DFT results

| Formula | Symmetry | Theory | Result |
|---|---|---|---|
| B2 TiRu | - | PBEsol+SOC | density of electronic states g(E) within roughly 0.2 eV on either side of the Fermi level 0.264 states/eV per atom; average band velocity magnitude at EF 6.587 10⁵ m/s |
| NiCuAl | I4mm | r2SCAN meta-GGA | density of electronic states g(E) within roughly 0.2 eV on either side of the Fermi level 0.432 states/eV per atom; average band velocity magnitude at EF 6.784 10⁵ m/s; unscreened plasma energy averaged over polarisation directions 6.969 eV; free-carrier plasma energy in the ab plane 6.945 eV; unscreened plasma frequency along c 7.017 eV; directionally averaged resistivity–mean free path product 7.397 10⁻¹⁶ Ω m² |